Computed values

FeF$_{3}$(01$\bar{1}$2), fivefold site, reaction Fe(acac)* + F* + Sn(acac)2(g) → Fe(acac)2* + SnF(acac)(g) at a top Fe atom (originally bonded to 5 F), 1.33 nm² surface cell by HSE06-D3(BJ)//r2SCAN+rVV10 (remark: not checked against measurements; a state may be metastable; crowded by its periodic images) => reaction energy of the ligand's uptake 0.27 eV
amorphous ZrF4, reaction Zr(CH3)3* + F* + Al(CH3)3(g) → Zr(CH3)4* + AlF(CH3)2(g) at a top Zr atom (originally bonded to 6 F), 1.39 nm² cell by HSE06-D3(BJ)//r2SCAN+rVV10 (remark: not checked against measurements; one site of one small amorphous model) => reaction energy of the ligand's uptake 1.49 eV
($\bar{1}$11) HfF$_{4}$, reaction Hf(acac)3* + F* + Sn(acac)2(g) → Hf(acac)4* + SnF(acac)(g) at a top Hf atom (originally bonded to 6 F), 1.78 nm² surface cell by r2SCAN+rVV10 (remark: not checked against measurements; a state may be metastable; crowded by its periodic images) => reaction energy of the ligand's uptake 0.09 eV
F-covered monoclinic ZrO$_{2}$($\bar{1}$11), 18.0 F atoms/nm², reaction ZrBr* + F* + SiBr4(g) → ZrBr2* + SiFBr3(g) at a top Zr atom (originally bonded to 6 F; already out on the surface, 6.4 Å from its lattice site), reconstructed surface, 1.33 nm² cell by RPBE//r2SCAN+rVV10 (remark: not checked against measurements; the surface has many rebuilt forms, and lower ones may exist; the surface is metastable, as it has a lower form) => reaction energy of the ligand's uptake -0.07 eV